First-principles data

Compound	Symmetry	System	Method	Remark	Result
Rh2CuSn	Fm-3m	on the lattice of Rh2CuGe	hybrid DFT (HSE06)	-	calculated energy gap 0.00 eV
Mn2RhGe	P4/mmm	-	PBEsol+DMFT	-	largest persistent d-electron local moment in the paramagnet 3.391 Bohr magnetons; highest instantaneous on-site magnetic moment of the d electrons 3.584 Bohr magnetons
monoclinic Ba2 C1 I2 N2	C2/m	-	DFT (PBEsol)	-	K0 31 GPa
Nb5Ni	Cmmm	+2% biaxial strain in the (001) plane	DFT (r2SCAN)	without LO-TO splitting	highest-frequency Γ mode without LO–TO splitting 244 cm⁻¹